Simulation summary

r2SCAN meta-GGA gives the (213̄0) surface plane of hexagonal Zr₅Sb₃P in P6₃/mcm a WF of 4.01 eV.
r2SCAN+rVV10 gives the (101̄) surface plane of monoclinic C₆Te₂F₁₂ in P2₁/c a surface energy per unit area of 0.13 J/m².
r2SCAN meta-GGA predicts that a neutral vacancy on the Mn sublattice in tetragonal Pt₅MnSb in P4/mmm (Mn-rich chemical potentials) has a formation enthalpy of 2.96 eV.
RPBE predicts that the (101̄0) surface plane of hexagonal TiAs in P6₃/mmc has a RPBE adsorption energy of H of -0.40 eV.